Computed values

Q: What does PBEsol give for the neutral Cu vacancy in ScCu$_{2}$InO$_{4}$ (P$\bar{3}$m1, no. 164) (32-atom host supercell) (remark: doubtful)?
A: The total spin moment per cell is 0.000 μ_B and the largest local magnetic moment (spin contribution) is 0.000 μ_B.